First-principles data

Task: estimate the DFT (PBEsol) result for wurtzite beryllium selenide ([1-100], [11-20] shear strain component = +1.5%).
Answer: E_strained − E_unstrained 0.628 meV per atom and shear stress τ 0.803 GPa

Task: estimate the MACE-MPA-0 (machine-learned potential) result for ScTl2InCl6 in R3 (-1.5% uniaxial strain along [1-100]).
Answer: E_strained − E_unstrained 0.291 meV per atom and tension-positive uniaxial stress -0.179 GPa

Task: estimate the PET-OMat-S (machine-learned potential) result for trigonal AlB3P2As2 in P3m1, No. 156 ((0001) in-plane biaxial strain of +1%).
Answer: E_strained − E_unstrained 1.840 meV per atom and average in-plane stress (tensile positive) 2.038 GPa

Q: What does DFT (PBEsol) give for CsRb2KH4 in P4/mmm (-1.5% biaxial strain in the (001) plane)?
A: The E_strained − E_unstrained is 1.218 meV per atom and the average in-plane stress (tensile positive) is -0.508 GPa.